With r2SCAN+rVV10, we obtain for H-covered W(110) at a coverage of 4.7 H atoms/nm², starting from the clean surface (0.85 nm² cell) a mean Bader charge per added hydrogen atom bonded to 3 W of -0.50 e and a mean H-W bond length for added hydrogen bonded to 3 W of 1.992 Å.
With r2SCAN+rVV10, we obtain for O-vacancy defect near the interface of an amorphous Al2O3 film on amorphous InGaZnO4 (6.4 Å into the amorphous InGaZnO4 from interface 1, total charge 0, reaction: the O vacancy + H2 → 2 H on its cations) (remark: one path at one site in one model; an end point may not be fully relaxed; more than one step, with one saddle converged; not checked against measurements) an activation energy of the forward reaction of 1.50 eV.